Crystal, Space group, Case, Functional, Remark, Result
dissociation of Al(N(CH3)2)F2* into Al(N(CH3)2)F* and F* on Al-terminated NiAl(100), -, -, rev-vdW-DF2, this method missed its lab check, barrier height from the adsorbed reactant to the transition state 0.47 eV; E_TS − E(gas-phase reactant) -2.61 eV
O2 adsorbed on CO-precovered Rh(111) with 9.9 CO per nm², -, supercell area of 1.01 nm², optB88-vdW//rev-vdW-DF2, the same calculation in rev-vdW-DF2 missed its lab check on clean surfaces, adsorption energy (negative values indicate binding) -1.10 eV
YAG (Y3Al5O12), Ia-3d, interstitial Cl, DD-RSH-CAM, -, "d_min(Cl–O), q = +5 1.45 Å"
amorphous indium gallium zinc oxide with an atomic ratio of In:Ga:Zn = 2:1:3, -, "Zn atom (bonded to 4 O at 1.94 to 2.09 Å), pristine, quenched model 6", HSE06 on r²SCAN geometries, such values missed their lab check; a learned potential made the glass, ⁶⁷Zn NQCC (C_Q) -12.9 MHz
Zn(hfac)2(s), -, "molecular crystal in C2/c with Z = 4 in the primitive cell, ordered approximant of a disordered structure", PBE0-D4//rev-vdW-DF2, "the same calculation in rev-vdW-DF2 missed its lab check on differences between like compounds; melting and decomposition are ignored; this method overstates metal-organics' vapor pressures, on average over tenfold", log10 vapour pressure (Pa) at 25 °C 1.8
TaC, Fm-3m, "He trapped at a vacancy of Ta, He next to 6 C", r2SCAN, not checked against measurements, ZPE-uncorrected E_bind(He_i–vacancy) with attraction taken as positive 4.96 eV; vacancy trapping energy of interstitial helium with zero-point correction (positive when trapping is favorable) 4.99 eV
NH-terminated TiN(111) (1 ML of NH on the sites of the next N layer), -, "C atom (bonded to 2 H, C and Al; one of 3 alike) of intact adsorbed AlEt3, coverage = 1.08/nm2", r²SCAN on r²SCAN+rVV10 geometries, an idealized termination; the hole is probably overscreened in this small cell, "Bader charge on C in the core-hole state, including the charge of the hole -1.26 e; change in adsorbate Bader electron population from the ground state to the core-hole state (overestimates electron transfer) 0.22"
"NH2/NH-terminated β-Si3N4(10-10) (4.5 NH2/nm², 4.5 NH/nm²)", -, "etch step (*N)3SiF + HF(g) + NH3(g) → (*N)2SiF2 + *NH + NH3(g) (HF breaking the Si-N back bond, with NH3 as the proton's relay), cell area 1.32 nm²", HSE06-D3(BJ)//r²SCAN+rVV10 with a CCSD(T) cluster correction, r2SCAN+rVV10 missed its lab check on barriers, energy barrier from the adsorbed reactants to the transition state 1.30 eV; transition-state energy relative to the separated reactants 0.08 eV; reverse activation energy relative to the adsorbed products 0.76 eV
the reaction acac* + O* → CH3C(O)CHC(CH2)O* + OH* on Ir(100), -, acac: acetylacetonate, RPBE//rev-vdW-DF2, not checked against measurements, ΔE_rxn (species adsorbed separately) -0.23 eV
O vacancy near the interface of amorphous SiO2 on monolayer MoS2, -, "4.5 Å into the amorphous SiO2 from interface 1, total charge 0, reaction: Si-Si + H2O → Si-OH + H-Si", RPBE, one path at one site in one model; may include a change elsewhere in the stack; the reactants have a lower arrangement; the products have a lower arrangement; not checked against measurements, reaction energy ΔE_r (E_FS − E_IS) -0.35 eV
bixbyite diindium trioxide, "Ia-3, #206", "O-site P, charge +2, spin 1/2, about C1 symmetry, nucleus: In with 5 O at 2.09 to 2.22 Å and 1 P at 2.64 Å, 2.64 Å from the atom with the most spin", PBEsol on HSE06 geometries, this charge is never the stable one; the isotropic part lacks core polarization, A_iso(¹¹⁵In) 50.6 MHz; b(¹¹⁵In) (A∥ = a + 2b) 11.8 MHz
amorphous In-Ga-Zn oxide (In:Ga:Zn = 1:4:1), -, "O atom (bonded to 3 Ga and 1 Zn; 2.86 Å from the defect) at interstitial H (charge +1; as a hydroxyl; nearest metals Ga at 2.5 Å, Ga at 2.5 Å, Ga at 2.8 Å, Ga at 2.8 Å and In at 3.0 Å)", HSE06 on r²SCAN geometries, such values missed their lab check; a learned potential made the glass, ¹⁷O QCC (C_Q) 1.26 MHz
Ge(100)-(2×1):Cl with one Cl per dimer atom, -, "etch step (*Ge)2(*GeCl)GeCl + H2O(g) → (*Ge)2GeCl(OH) + *GeHCl (H2O breaking the Ge-Ge dimer bond), cell area 1.28 nm²", RPBE//r²SCAN+rVV10, not checked against measurements, initial-state adsorption energy E_ad (negative for binding) 0.07 eV
"AlN(0001), with OH on three in four of the top Al atoms and H2O on the rest", -, "etch step *Al + *OH + HBr(g) → *Al-Br + H2O(g) (HBr turning OH into H2O), 1.00 nm² cell", rev-vdW-DF2//r²SCAN+rVV10, "not checked against measurements; includes a rearrangement after desorption; other bonds change too; the polar slab has an unscreened field; the surface is metastable, as it has a lower form", E_des of the gaseous product 0.23 eV
VN, P-6m2, "Nb migration by the vacancy mechanism, on V's site, paired with a vacancy of V", optB86b-vdW on r²SCAN geometries, not checked against measurements, solute–vacancy binding enthalpy at 0 K (positive when the pair is bound) 0.61 eV
SiH3N(CH3)2 adsorbed on Si-terminated PtSi(011) (axes b < a < c) with 17.7 Pt per nm² adsorbed beforehand, -, supercell area of 1.58 nm², optB88-vdW//rev-vdW-DF2, the same calculation in rev-vdW-DF2 missed its lab check on clean surfaces; an adsorbed state may be short-lived; it may split as it lands, "adsorption energy (negative values indicate binding) -1.34 eV; change in adsorbate binding energy from the clean surface (positive = weakened, negative = strengthened) 0.08 eV"